Q: What does LDA give for the (11-20) surface of Ga3NAs2 (space group P3m1) (7.4 Å film)?
A: The avg. NN distance rNN is 2.150 angstrom, the slab thickness between the outermost nuclei is 6.562 angstrom and the closest atom–atom distance is 1.859 angstrom.

Task: estimate the PBEsol result for the (0 1 0) surface plane of ordered Cd0.5Zn0.5Se (space group #8) (8.3 Å film).
Answer: avg. NN distance rNN 2.449 angstrom, slab thickness between the outermost nuclei 6.905 angstrom and closest atom–atom distance 2.371 angstrom

Q: What does PBE give for the (100) surface of Pb2Be2MgS5 (space group C2/m) (19.3 Å film)?
A: The avg. NN distance rNN is 2.293 angstrom, the slab thickness between the outermost nuclei is 17.86 angstrom and the closest atom–atom distance is 1.981 angstrom.

Q: What does PBEsol give for the (11-20) surface plane of ordered Cd0.5Zn0.5Te (space group #160) (6.6 Å film)?
A: The avg. NN distance rNN is 2.636 angstrom, the slab thickness between the outermost nuclei is 4.964 angstrom and the closest atom–atom distance is 2.573 angstrom.

Q: What does PBE+D3(BJ) give for an ultrathin sheet of MoSSe (space group #164) (1 layer)?
A: The avg. NN distance rNN is 2.447 angstrom, the thickness between the outermost atoms is 3.245 angstrom and the a is 3.217 angstrom.

Task: estimate the PBEsol result for the (1 0 0) surface plane of AlAg3 (space group #139) (6.0 Å film).
Answer: avg. NN distance rNN 2.775 angstrom, slab thickness between the outermost nuclei 4.006 angstrom and closest atom–atom distance 2.742 angstrom

Task: estimate the PBE result for the (100) surface of VOTe (space group Cmmm) (9.6 Å film).
Answer: avg. NN distance rNN 2.111 angstrom, slab thickness between the outermost nuclei 8.500 angstrom and closest atom–atom distance 1.766 angstrom

Task: estimate the r2SCAN result for the (0 1 0) surface plane of SnSrS2 (space group #14) (11.7 Å film).
Answer: avg. NN distance rNN 2.680 angstrom, slab thickness between the outermost nuclei 8.877 angstrom and closest atom–atom distance 2.560 angstrom

Task: estimate the PBEsol result for the (1 1 0) surface plane of cubic zinc telluride (15.0 Å film).
Answer: avg. NN distance rNN 2.599 angstrom, slab thickness between the outermost nuclei 13.26 angstrom and closest atom–atom distance 2.571 angstrom

Q: What does PBEsol give for the (100) surface of ZrTiO4 (space group I-4m2) (3.9 Å film)?
A: The avg. NN distance rNN is 1.898 angstrom, the slab thickness between the outermost nuclei is 3.218 angstrom and the closest atom–atom distance is 1.785 angstrom.

Q: What does r2SCAN give for the (110) surface of SrHf5 (space group P2/m) (5.6 Å film)?
A: The avg. NN distance rNN is 2.886 angstrom, the slab thickness between the outermost nuclei is 5.617 angstrom and the closest atom–atom distance is 2.701 angstrom.

Task: estimate the r2SCAN result for the (11-20) surface plane of AlGaInAs3 (space group #156) (6.2 Å film).
Answer: avg. NN distance rNN 2.470 angstrom, slab thickness between the outermost nuclei 4.864 angstrom and closest atom–atom distance 2.420 angstrom

Task: estimate the PBEsol result for the (0 0 1) surface plane of rock-salt rubidium bromide (space group #225) (17.0 Å film).
Answer: avg. NN distance rNN 3.405 angstrom, slab thickness between the outermost nuclei 13.70 angstrom and closest atom–atom distance 3.385 angstrom

Task: estimate the PBE result for the (1 1 0) surface plane of alpha-tungsten monoboride (6.7 Å film).
Answer: avg. NN distance rNN 2.017 angstrom, slab thickness between the outermost nuclei 5.417 angstrom and closest atom–atom distance 1.784 angstrom

Task: estimate the LDA result for the (11-20) surface plane of ordered In0.4Al0.6P0.4As0.6 (space group #160) (4.0 Å film).
Answer: avg. NN distance rNN 2.385 angstrom, slab thickness between the outermost nuclei 2.865 angstrom and closest atom–atom distance 2.277 angstrom

Q: What does PBEsol give for the (111) surface of L12 PtNi3 (space group Pm-3m) (8.3 Å film)?
A: The avg. NN distance rNN is 2.505 angstrom, the slab thickness between the outermost nuclei is 6.252 angstrom and the closest atom–atom distance is 2.487 angstrom.

Task: estimate the PBE+D3(BJ) result for an ultrathin sheet of CdCaBr4 (space group #12) (2 layers).
Answer: avg. NN distance rNN 2.823 angstrom, thickness between the outermost atoms 9.562 angstrom and average interlayer spacing 6.341 angstrom

Task: estimate the PBE result for the (0 1 0) surface plane of CoMo2S4 (space group #12) (8.0 Å film).
Answer: avg. NN distance rNN 2.282 angstrom, slab thickness between the outermost nuclei 6.915 angstrom and closest atom–atom distance 2.136 angstrom

Q: What does PBEsol give for the (11-20) surface of PtSeTe (space group P3m1) (7.8 Å film)?
A: The avg. NN distance rNN is 2.509 angstrom, the slab thickness between the outermost nuclei is 5.998 angstrom and the closest atom–atom distance is 2.420 angstrom.

Q: What does PBEsol give for the (11-20) surface plane of CSi7 (space group #160) (9.1 Å film)?
A: The avg. NN distance rNN is 2.164 angstrom, the slab thickness between the outermost nuclei is 8.356 angstrom and the closest atom–atom distance is 1.810 angstrom.

Q: What does PBEsol give for an ultrathin sheet of ordered Ta0.25Nb0.75S2?
A: The avg. NN distance rNN is 2.453 angstrom, the thickness between the outermost atoms is 3.182 angstrom, the a is 6.605 angstrom, the Ta–neighbour distance averaged over the 6 closest atoms is 2.455 angstrom and the Nb–neighbour distance averaged over the 6 closest atoms is 2.464 angstrom.

Q: What does PBE give for the (1 0 0) surface plane of AlNiCu (space group #107) (7.4 Å film)?
A: The avg. NN distance rNN is 2.456 angstrom, the slab thickness between the outermost nuclei is 6.078 angstrom and the closest atom–atom distance is 2.430 angstrom.

Task: estimate the PBEsol result for the (1 1 0) surface plane of Cr5W2 (space group #12) (8.0 Å film) (remark: doubtful).
Answer: avg. NN distance rNN 2.370 angstrom, slab thickness between the outermost nuclei 6.902 angstrom and closest atom–atom distance 2.288 angstrom

Q: What does PBEsol give for the (1 0 0) surface plane of aluminum phosphate (AlPO4) (space group #82) (7.6 Å film)?
A: The avg. NN distance rNN is 1.582 angstrom, the slab thickness between the outermost nuclei is 6.770 angstrom and the closest atom–atom distance is 1.460 angstrom.